Computed values

PBE0-D3(BJ)//ωB97X-D3(BJ) predicts that the gas-phase silylation Pt(CH3)2(cod) + SiH2Cl2 → Pt(SiHCl2)(CH3)(cod) + CH4 (cod: 1,5-cyclooctadiene) (remark: not checked against measurements) has a transition-state enthalpy at 298 K (relative to the separated reactants, singlet path, step 1 of 2) of 37.2 kJ/mol.
PBE0-D3(BJ)//ωB97X-D3(BJ) gives the reaction of SiHCl(NH₂)₂ with NH₃ to form SiH(NH₂)₃ and HCl in the gas phase (remark: the same calculation in ωB97M-V missed its lab check on activation energies) a transition-state enthalpy at 298 K (relative to the separated reactants, singlet path, step 1 of 2) of 14.3 kJ/mol.
CCSD(T)//ωB97X-D3(BJ) gives the gas-phase oxidative addition of H₂S to Rh(acac) giving RhH(acac)(SH) (acac: acetylacetonate) (remark: the same calculation in ωB97M-V missed its lab check on activation energies; a ground state's spin is unsure; its basis overbinds saddles with such heavy atoms, so the barrier is probably too low) a transition-state enthalpy at 298 K (relative to the separated reactants, singlet path, step 2 of 2) of -136.8 kJ/mol.
PW6B95-D3(BJ)//ωB97X-D3(BJ) predicts that gas-phase ligand exchange between WOCl₄ and In(CH₃)₃ to form WO(CH₃)Cl₃ and In(CH₃)₂Cl (remark: not checked against measurements) has a transition-state enthalpy at 298 K (relative to the separated reactants, singlet path, step 2 of 2) of -32.0 kJ/mol.